Task: estimate the r2SCAN result for Al at the fcc Cu Σ9 (221)[1-10] symmetric tilt GB (Cu-site substitution at the site of greatest compression, GB area per solute 0.77 nm²) (remark: this method missed its lab check).
Answer: impurity segregation energy with respect to the substitutional position in bulk Cu (negative = attractive) 0.08 eV